DFT results

scalar-relativistic PBE0 run on isolated neutral H–Cr atom pair, lowest electronic state found, head-on collision, by centre-of-mass energy (remark: not checked against measurements) finished: classical turning point at 1000 eV = 0.1474 Å, classical turning point at 3000 eV = 0.0715 Å
ωB97M-V/C-PCM//B3LYP-D4 run on the aqueous cleavage of the Si-Cl bond of Si(OH)3-Cl by water (helped by HF), 3 further explicit waters, etchant at 1 mol/L, direct path with no adduct (remark: this method missed its lab check; the change with temperature is unreliable) finished: base-10 logarithm of the per-bond Eyring rate in s⁻¹ at 80 °C and an etchant concentration of 1 mol L⁻¹ = 3.4
r2SCAN ΔSCF on r2SCAN+rVV10 geometries run on (111)-oriented CoSi2 with a bare surface ending in the atomic planes Si, Co, Si, O atom (bonded to H and C, and to Si of the surface) of intact adsorbed MeOH, coverage 0.91 per nm² (remark: not checked against measurements) finished: core-level O 1s binding-energy shift (relative to O bonded to H and C in gaseous MeOH, after adding the adsorbate-free surface's work function) = 0.42 eV, initial-state part of the O 1s shift (relative to O bonded to H and C in gaseous MeOH, after adding the adsorbate-free surface's work function) = 3.89 eV, final-state (screening) part of the O 1s shift (relative to O bonded to H and C in gaseous MeOH, after adding the adsorbate-free surface's work function) = -3.47 eV
optB88-vdW//rev-vdW-DF2 run on reaction Ni(iPr-dad)2(g) + 2 SiH3N(CH3)2(g) → NiSi2(s) + 4 CH3C(CH2)NH2(g) + 2 CH3NCH2(g) + 2 C2H4(g) + 2 H2(g), iPr-dad: 1,4-diisopropyl-1,4-diazabutadiene (remark: this method missed its lab check, putting depositions too far uphill) finished: ΔEel for the reaction = 3.92 eV, ΔG at 200 °C with each gas at 1 bar = -1.89 eV, ΔG at 300 °C with each gas at 1 bar = -3.01 eV, ΔG at 400 °C with each gas at 1 bar = -4.14 eV
DFT (PBEsol) run on ilmenite-type SrTiO3, stress-free (remark: not checked against measurements; the ilmenite-type cell's phonons weren't tested) finished: energy difference ΔE relative to the perovskite structure = 590.3 meV per formula unit
DD-RSH-CAM run on 3C-SiC (space group F-43m), interstitial B (remark: a lower state may be missing; this method missed its lab check) finished: highest stable defect charge state = 3 e, lowest stable charge state = 0.00 e
DFT (r2SCAN) run on K atom inserted into amorphous MgAl2O4, charge +1, mean over cells (remark: not checked against measurements; a learned potential made the glass; a lower path may be missing) finished: ΔE‡ for 10 Å migration from the lowest-energy site = 3.66 eV
DFT (r2SCAN) run on O at the Mo(110)/Ru(0001) coincidence interface, one solute atom per 1.05 nm², matched at 15:16 surface cells, rotated by 24.7°, Ru strained by 3% and 0.9% (remark: not checked against measurements; an idealized interface, with no sites tried inside the Ru) finished: bulk-to-free-surface segregation energy of an interstitial solute in molybdenum, onto the Mo fracture surface (negative ⇒ segregation favoured) = -4.14 eV
r2SCAN+rVV10 run on HfCp(NMe2)3 adsorbed on bare TiN(100), coverage 0.86 per nm², intact finished: surface deformation energy = 0.76 eV, adsorbate deformation energy = 3.19 eV, interaction energy (E_int) of the distorted fragments, adsorbate and surface = -6.02 eV, Ec^nl contribution to E_ads = -1.33 eV
PW6B95-D3(BJ)//ωB97X-D3(BJ) run on the reactant complex of the gas-phase ligand exchange Co(acac)2 + BH3 → CoH(acac) + BH2OC(CH3)(CHC(CH3)(O)), quartet; acac: acetylacetonate (remark: not checked against measurements) finished: enthalpy at 298 K with respect to the infinitely separated reactants = -93.0 kJ mol⁻¹
ωB97M-V//ωB97X-D3(BJ) run on dissociation of rearranged Ge(O)H⁺ into GeH⁺ and O in the gas phase (remark: not checked against measurements) finished: dissociation energy at 0 K = 6.70 eV
transition-state theory on optB88-vdW//r2SCAN+rVV10 run on (0001) surface of β-Si3N4 with 6.0 OH and 6.0 NH groups per square nanometre, tetrakis(dimethylamido)hafnium adsorbed, 1.50 nm² cell, gas at 10 Pa (remark: not checked against measurements; the slab has a lower form) finished: common logarithm of the fraction of sites occupied by the intact molecule at equilibrium at 250 °C, disregarding reactions = -6.0